Calculated properties

crystal & case & theory & remark & final-state term of ΔE$_{B}$(Zn 2p3/2) relative to the substrate peak [eV] \\
\hline
hydroxylated wurtzite ZnO(0001), with 5.6 bridging OH per nm² & surface Zn atom (bonded to 3 O, and to N of the adsorbate; 1.2 Å below the adsorbate-free surface's top heavy atom) beside the adsorbed product of the step O-SnMe(NMe2)2* + H2O → O-SnMe(NMe2)(OH)* + HNMe2 (earlier: SnMe(NMe2)3 binds at O-H and loses NMe2 as HNMe2), coverage 0.92 per nm² & r²SCAN ΔSCF on r²SCAN+rVV10 geometries & its lab check passed, but had no case like this; the slab has an unscreened polarization field; the product may have lower forms & -0.03 \\